formula	symmetry	system	functional	largest local spin magnetic moment μ_spin [μB]
V2TeSe6	P-31m	on the lattice of Sn2TeSe6	HSE12	1.904
IrNi5	Cmmm, no. 65	-	GGA-PBEsol	0.550
FeK2O6Ru	R3m, no. 160	-1.5% strain along [0001], no Poisson relaxation	HSE	1.894
FeNaO6Sb2	R3, no. 146	in the unit cell of NaFeBi2O6	r²SCAN	4.088